Calculated properties

r²SCAN+rVV10 gives a shorted capacitor of polar (Pca21) ZrO2 (001) between Mo(110) electrodes (8 cation planes thick, bcc Mo strained to fit the film, abrupt single-domain model, polarization counted from cubic fluorite, with 1/2 N added for each outermost cation at its top interface, polarized away from the top interface, at the interface that the polarization points away from) (remark: not checked against measurements) a greatest height of the film's O beyond its outermost cations of 1.69 Å. r²SCAN+rVV10 gives a Pca2_1 Hf₀.₅Zr₀.₅O₂(111) ferroelectric capacitor with Rh(111) electrodes under short-circuit boundary conditions (6 cation planes thick, ordered alloy, fcc Rh strained to fit the film, abrupt single-domain model, polarization counted from cubic fluorite, with 1/2 H added for each outermost cation at its top interface, polarized away from the top interface, at the interface that the polarization points away from) (remark: not checked against measurements) a greatest height of the film's O beyond its outermost cations of 1.10 Å.